Computed values

SrNi2V2O8 in No. 148, neutral vanadium-site vacancy, 52-atom cell; r2SCAN; mean radial displacement of the defect's first coordination shell (positive outward): -0.138 Å; maximum displacement of a host atom from its unrelaxed position: 1.558 Å
BaZrAs2O8 in No. 12, Sn substituting for As, 1 in 8; r2SCAN+rVV10; M_tot per cell: 1 Bohr magnetons; largest on-site spin moment: 0.791 Bohr magnetons
TiAl2 in No. 65, Co substituting for Al (site 3 of 3), 1 in 24; r2SCAN; substitution energy E_sub: 0.82 eV
SrScIn(100) surface in No. 129, 4.9 Å film; rMS-RPBEl (remark: doubtful: it includes the strain energy of another functional's geometry); surface formation energy: 0.77 J/m²
Sc3ZnAl2 in P4/mmm; OFR2; electronic density of states near the Fermi level (within about 0.4 eV): 0.551 states/eV per atom
NaLiZnSe2(110) surface in No. 12, 15.2 Å film; HSE06; electron affinity: 2.96 eV
PdS (palladium(II) sulfide) in No. 131, (101) surface, 12.1 Å film; r2SCAN; surface formation energy: 0.73 J/m²
La2Sc2BiSb in No. 107; SevenNet-0 (machine-learned potential); elastic stiffness constant C44: 15.46 GPa; Hill-averaged Poisson ratio: 0.380; longitudinal acoustic velocity (polycrystalline average): 3.420 km s⁻¹; aggregate shear-wave velocity VS: 1.502 km s⁻¹; Debye temperature from elastic constants: 163.1 K
Rb2CaZn2SeS3 in No. 8; LDA (remark: doubtful); directionally averaged hole effective mass (harmonic mean): 0.599 m0
VOF3 in P21/c, sheet, 2 layers; r2SCAN; IP: 10.29 eV
TiRh5(100) surface in No. 65, 3.8 Å film; HSE06; electronic density of states near the Fermi level (within about 0.2 eV): 1.022 states/eV per atom
LaRhSn2(001) surface in No. 63, 6.9 Å film; r2SCAN+SOC; theoretical bandgap: 0.00 eV